First-principles data

Calculations on the W-terminated WC-type WC(0001) / fcc Ir(111) junction (listed from the bottom up, matched at 12:13 surface cells, strained by up to 1.5%, each crystal's close-packed rows turned from the last one's by 16°) with DFT (PBEsol) (remark: the same calculation in r2SCAN missed its lab check; an idealized interface) yield a work of adhesion (between the lower WC and the upper Ir) of 6.07 J/m².
Calculations on the bcc Mo(110) / one sheet of graphene / fcc Cu(111) junction (listed from the bottom up, matched at 7:9:9 surface cells, strained by up to 2.4%, each crystal's close-packed rows turned from the last one's by 6° then 0°, taking the sheet's zigzag rows) with vdW-DF-cx (remark: the same calculation in r2SCAN missed its lab check; an idealized interface) yield a work of adhesion (between the lower Mo and the graphene) of 1.68 J/m² and a work of adhesion (between the graphene and the upper Cu) of 0.63 J/m².
Calculations on the coincidence interface of Ir(111) with bcc Ta(110) (matched at 6:5 surface cells, rotated by 19.5°, Ta strained by 0.8% and -1.3%) with RPBE (remark: the same calculation in r2SCAN missed its lab check; an idealized interface) yield a work of adhesion of 4.85 J/m².
With RPBE, we obtain for the coincidence interface of Ir(111) with TiN(001) (matched at 16:11 surface cells, rotated by 4.3°, TiN strained by 3.6% and 0.3%) (remark: the same calculation in r2SCAN missed its lab check; an idealized interface; the partner is strained, as a thick film wouldn't be; a lower structure may exist) a work of adhesion of 1.39 J/m².
Calculations on the bcc Mo(110)/bcc Mo(110) contact with a bcc W(110) interlayer 4 atomic planes thick (listed from the bottom up, strained by up to 0.4%, close-packed rows parallel) with RPBE (remark: the same calculation in r2SCAN missed its lab check; an idealized interface) yield a work of adhesion (between the W and the upper Mo) of 5.73 J/m².
With DFT (PBEsol), we obtain for the (111) interface with fcc Cu below and fcc Rh above (the lowest in energy of 3 small samples, listed from the bottom up, matched at 13:12 surface cells, strained by up to 1.1%, each crystal's close-packed rows turned from the last one's by 16°, with about 25% of the atoms exchanged at random between the two interfacial planes) (remark: the same calculation in r2SCAN missed its lab check; the mixing is imposed, and needn't be stable) a work of adhesion (between the lower Cu and the upper Rh, including the energy of unmixing) of 3.30 J/m².
Calculations on Rh(111) under a methylated silica monolayer that faces it with 4 methyl groups per Si8O12 cell (a model of a low-k dielectric) with rev-vdW-DF2 (remark: not checked against measurements; an idealized interface) yield a work of adhesion of 0.181 J/m².
Calculations on the hcp Ru(0001) / 3 atomic planes of Ta-terminated WC-type TaN(0001) / hcp Ru(0001) junction (listed from the bottom up, matched at 16:13:16 surface cells, strained by up to 1.4%, each crystal's close-packed rows turned from the last one's by 14° then 14°) with DFT (PBEsol) (remark: the same calculation in r2SCAN missed its lab check; an idealized interface; a layer is distorted or partly rebuilt; a lower structure may exist) yield a work of adhesion (between the TaN and the upper Ru) of 5.97 J/m².
Calculations on the coherent interface of Cu(111) with two sheets of h-BN (matched at 1:1 surface cells, rotated by 0°, BN strained by 0.7% and 0.7%) with r2SCAN+rVV10 (remark: the same calculation in r2SCAN missed its lab check; an idealized interface) yield a work of adhesion of 0.53 J/m².
With RPBE, we obtain for the NiSi(010)/TaN(111)/NiSi(010) sandwich with MnP-type NiSi and 7 atomic planes of N-terminated rock-salt TaN (listed from the bottom up, matched at 3:10:3 surface cells, strained by up to 2.3%, each crystal's close-packed rows turned from the last one's by 7° then 7°) (remark: the same calculation in r2SCAN missed its lab check; an idealized interface; a layer is distorted or partly rebuilt) a work of adhesion (between the TaN and the upper NiSi) of 0.87 J/m².
With RPBE, we obtain for the coincidence interface of NiAl(110) with Al-terminated α-Al2O3(0001) (matched at 8:5 surface cells, rotated by 0°, Al2O3 strained by -1.8% and -3.7%) (remark: the same calculation in r2SCAN missed its lab check; an idealized interface; the partner is strained, as a thick film wouldn't be; a lower structure may exist; the conductor's atoms have changed the termination) a work of adhesion of 1.35 J/m².
With DFT (PBEsol), we obtain for the (111) interface with fcc Cu below and fcc Ir above (listed from the bottom up, matched at 13:12 surface cells, strained by up to 1.7%, each crystal's close-packed rows turned from the last one's by 16°) (remark: the same calculation in r2SCAN missed its lab check; an idealized interface) a work of adhesion (between the lower Cu and the upper Ir) of 3.57 J/m².
With DFT (r2SCAN), we obtain for the fcc Ir(111) / D023 Al3Zr(114) junction (listed from the bottom up, matched at 28:3 surface cells, strained by up to 1.4%, each crystal's close-packed rows turned from the last one's by 13°) (remark: this method missed its lab check; an idealized interface) a work of adhesion (between the lower Ir and the upper Al3Zr) of 4.17 J/m².
Calculations on the bcc W(110) / L12 Al3Sc(111) junction (listed from the bottom up, matched at 12:3 surface cells, strained by up to 2.6%, close-packed rows parallel) with RPBE (remark: the same calculation in r2SCAN missed its lab check; an idealized interface) yield a work of adhesion (between the lower W and the upper Al3Sc) of 3.47 J/m².
Calculations on the bcc Mo/CsCl-type OsSi interface with contact planes Mo(110)//OsSi(110) (listed from the bottom up, matched at 11:6 surface cells, strained by up to 1.4%, each crystal's close-packed rows turned from the last one's by 9°) with DFT (PBEsol) (remark: the same calculation in r2SCAN missed its lab check; an idealized interface) yield a work of adhesion (between the lower Mo and the upper OsSi) of 4.38 J/m².
With DFT (r2SCAN), we obtain for the contact between the (111) face of face-centered cubic rhodium and the (0001) face of VSi2 in the C40 structure (listed from the bottom up, matched at 3:1 surface cells, strained by up to 1.4%, close-packed rows parallel) (remark: this method missed its lab check; an idealized interface) a work of adhesion (between the lower Rh and the upper VSi2) of 4.88 J/m².